Simulation summary

According to r2SCAN-D4//ωB97X-D3(BJ), the protonolysis channel of the gas-phase ZrCl₄ + (CH₃)₂NNH₂ reaction leading to Zr(CH₃N(CH₃)NH)Cl₃ + HCl (remark: the same calculation in ωB97M-V missed its lab check on transition metals' reaction enthalpies) has a 298 K reaction enthalpy of 13.0 kJ mol⁻¹.
At the ωB97M-V//ωB97X-D3(BJ) level, the oxidative-addition channel of the gas-phase Ir(acac)(CO)₂ + NH₃ reaction leading to IrH(acac)(NH₂)(CO)₂ (acac: acetylacetonate) (remark: this method missed its lab check on transition metals' reaction enthalpies) shows a 298 K reaction enthalpy of 54.5 kJ mol⁻¹, a ΔG of reaction at 100 °C and 1 bar of 107.6 kJ mol⁻¹, a ΔG of reaction at 200 °C and 1 bar of 122.0 kJ mol⁻¹, a ΔG of reaction at 300 °C and 1 bar of 136.2 kJ mol⁻¹ and a ΔG of reaction at 400 °C and 1 bar of 150.2 kJ mol⁻¹.
According to r2SCAN-D4//ωB97X-D3(BJ), the gas-phase protolysis Ir(CH2CHCHCH2)Cp + CH3OH → Ir(CH2CHCHCH2)(CH3O) + CpH (remark: the same calculation in ωB97M-V missed its lab check on transition metals' reaction enthalpies) has a 298 K reaction enthalpy of 152.5 kJ mol⁻¹.
According to r2SCAN-D4//ωB97X-D3(BJ), the gas-phase reaction MoH₂(O)Cl₂ + H₂ → MoH₃(O)Cl + HCl (remark: the same calculation in ωB97M-V missed its lab check on transition metals' reaction enthalpies) has a 298 K reaction enthalpy of 90.3 kJ mol⁻¹.
At the CCSD(T)//ωB97X-D3(BJ) level, RhCl₃ + SiHCl₃ → RhH(SiCl₃)Cl₃ (gas phase, oxidative addition) (remark: the same calculation in ωB97M-V missed its lab check on transition metals' reaction enthalpies; a ground state's spin is unsure; a species has a lower, rearranged form; the bond is only partly broken in the product) shows a 298 K reaction enthalpy of -69.6 kJ mol⁻¹.
At the PBE0-D3(BJ)//ωB97X-D3(BJ) level, the gas-phase abstraction pathway from Nb(CH₃O)₅ + Cl to Nb(CH₃O)₄(HCHO) + HCl (remark: the same calculation in ωB97M-V missed its lab check on transition metals' reaction enthalpies) shows a 298 K reaction enthalpy of -53.1 kJ mol⁻¹.
At the ωB97M-V//ωB97X-D3(BJ) level, the protonolysis channel of the gas-phase WBr₅ + CH₃CH(CH₃)OH reaction leading to W(CH₃CH(CH₃)O)Br₄ + HBr (remark: this method missed its lab check on transition metals' reaction enthalpies; strong spin-orbit coupling is left out) shows a 298 K reaction enthalpy of -64.4 kJ mol⁻¹, a ΔG of reaction at 100 °C and 1 bar of -53.9 kJ mol⁻¹, a ΔG of reaction at 200 °C and 1 bar of -50.5 kJ mol⁻¹, a ΔG of reaction at 300 °C and 1 bar of -47.0 kJ mol⁻¹ and a ΔG of reaction at 400 °C and 1 bar of -43.5 kJ mol⁻¹.
According to CCSD(T)//ωB97X-D3(BJ), the gas-phase insertion pathway from Ga(CH₃)₃ + SiHCl to Ga(SiHClCH₃)(CH₃)₂ has a 298 K reaction enthalpy of -209.1 kJ mol⁻¹.
According to CCSD(T)//ωB97X-D3(BJ), the gas-phase reaction AlHCl₂ + H₂ → AlH₂Cl + HCl has a 298 K reaction enthalpy of 145.7 kJ mol⁻¹.
According to optB88-vdW//PBE0-D3(BJ), the gas-phase reaction CH2CCHCHCHCCH → CHCCHCCHCCH + H2 (remark: not checked against measurements) has a ΔH_298K of reaction of 198.9 kJ mol⁻¹.
According to PW6B95-D3(BJ)//ωB97X-D3(BJ), the gas-phase silylation Co(acac)2 + Si2H6 → Co(SiH3)(acac) + SiH3OC(CH3)(CHC(CH3)(O)) (acac: acetylacetonate) (remark: not checked against measurements) has a 298 K reaction enthalpy of 131.5 kJ mol⁻¹.
According to PW6B95-D3(BJ)//ωB97X-D3(BJ), the gas-phase protolysis MoCp2Cl2 + CH3OH → Mo(CH3O)Cp2Cl + HCl (remark: the same calculation in ωB97M-V missed its lab check on transition metals' reaction enthalpies) has a 298 K reaction enthalpy of 66.8 kJ mol⁻¹.